Within DFT-r2SCAN, monoclinic ZrTi₃O₈ [Pm] (-1.2% uniaxial strain parallel to [010]) is found to have a longest distance from Ti to its first shell of neighbours of 2.076 Å and a mean transverse strain of 0.208 %.
orthorhombic TiRu₃Al₅ [Imm2] (10 GPa) was studied in DFT-r2SCAN, where its longest distance from Ti to its first shell of neighbours equals 2.914 Å and its change in volume equals -6.186 %.
orthorhombic Ti₅Co₆Cu [Immm] was studied in DFT-r2SCAN, where its longest distance from Ti to its first shell of neighbours equals 3.074 Å.
Within DFT-PBEsol, orthorhombic Ba₃ZrTi₂O₉ [Amm2] is found to have a longest distance from Ti to its first shell of neighbours of 2.032 Å.
orthorhombic Ti₂CrCN₂ [Fmm2] (12 GPa) was studied in DFT-r2SCAN, where its longest distance from Ti to its first shell of neighbours equals 2.149 Å and its change in volume equals -3.911 %.
Within DFT-r2SCAN, C54 TiSi2 [Fddd] is found to have a longest distance from Ti to its first shell of neighbours of 2.780 Å.
orthorhombic ZrTiTa₂N₄ [Pmm2] ((001) in-plane biaxial strain of +1%) was studied in DFT-r2SCAN, where its longest distance from Ti to its first shell of neighbours equals 2.245 Å and its strain normal to the (001) plane equals -0.575 %.
orthorhombic TiNbMo₅ [Fmm2] (-0.5% uniaxial strain parallel to [010]) was studied in DFT-r2SCAN, where its longest distance from Ti to its first shell of neighbours equals 3.292 Å and its mean transverse strain equals 0.167 %.
Within DFT-HSE06, ramsdellite titanium(IV) oxide [Pnma] (+2.4% uniaxial strain parallel to [001]) is found to have a longest distance from Ti to its first shell of neighbours of 2.070 Å and a mean transverse strain of -0.642 %.
Within DFT-r2SCAN, monoclinic Ti₅Co₂ [C2/c] (10 GPa) (remark: doubtful: the cell's symmetry or starting geometry may have kept it from a lower structure) is found to have a longest distance from Ti to its first shell of neighbours of 2.986 Å and a change in volume of -7.133 %.
Within DFT-r2SCAN, h-TiAl₂ is found to have a longest distance from Ti to its first shell of neighbours of 2.988 Å.
Within DFT-r2SCAN, hexagonal Ti₃Co₂Au₃ [P6̄2m] (applied [112̄0]–[0001] shear of +3.38%) (remark: doubtful) is found to have a longest distance from Ti to its first shell of neighbours of 2.953 Å.